Calculated properties

| formula | symmetry | case | theory | remark | top optical phonon [cm⁻¹] |
|---|---|---|---|---|---|
| NbPBr | P-6m2 | - | PBE+D3(BJ) | without LO-TO splitting | 303 |
| ZnSiN2 | R3m | at 9 GPa | PBE+D3(BJ) | without LO-TO splitting | 1047 |
| Au2Mg | I4/mmm | - | DFT-PBEsol | without LO-TO splitting | 234 |
| Ir11Ni | P-6m2 | - | DFT-PBE | without LO-TO splitting | 243 |
| Zr2GeSiS2 | P-4m2 | biaxially strained by +0.8% in the (001) plane | DFT-PBEsol | without LO-TO splitting | 318 |
| Ni2FeMo | P4/mmm | - | PET-OMat-S (machine-learned potential) | without LO-TO splitting | 264 |
| Nb2TiMoO8 | Pmmm | - | PET-OMat-S (machine-learned potential) | doubtful: it relaxed to a cell whose proportions differ from the given one's by over 8%; without LO-TO splitting | 633 |
| CSi3 | R3m | - | DFT-PBEsol | without LO-TO splitting | 712 |
| B1 TaC | - | - | DFT (LDA) | without LO-TO splitting | 574 |
| BaSeS | Cc | - | DFT (LDA) | without LO-TO splitting | 328 |
| Cd2AsCl | P3m1 | +2.4% biaxial strain parallel to (0001), zero out-of-plane strain | PET-OMAD-S+D3(BJ) (machine-learned potential) | without LO-TO splitting | 203 |
| AlMoCo6 | P-6m2 | - | SevenNet-l3i5 (machine-learned potential) | without LO-TO splitting | 361 |